Computed values

At the r2SCAN meta-GGA level, the point defect Hf_Y in double perovskite Ba₂YOsO₆ (1-in-4 replacement) (remark: not the ground state) shows a lattice constant a of 8.327 Å, a mean distance from the doped site to its 6 nearest neighbours of 2.113 Å and a change in volume per atom of -1.739 %.

According to HSE06 hybrid DFT, cubic Au₃TaSe₄ (gold tantalum selenide) in P4̄3m has a lattice constant a of 6.114 Å, a density of 7.902 g/cm³, a mean distance to the nearest neighbour of 2.523 Å and a mean distance from Se to its 4 nearest neighbours of 2.567 Å.